First-principles data

Formula	Symmetry	Method	Spin-wave bandwidth (linear response) [meV]	Curie-Weiss temperature from linear response [K]	Magnon velocity from linear response [km s⁻¹]	observed
F6 Fe1 K1 Pd1	Pnma, no. 62	r2SCAN linear response	326	-440	33.9	-
K2NiF4-type La2NiO4	-	r2SCAN linear response	178	-543	74.3	La2NiO4 (phase not stated): Curie-Weiss temperature -500 K (approximate, high-temperature Curie-Weiss fit, magnetic susceptibility)
MgV2Te2Se	Ama2	r2SCAN linear response	113	-344	41.4	-
Cs1 Mn1 S3 Y1	Cmcm, no. 63	r2SCAN linear response	33	-351	20.3	-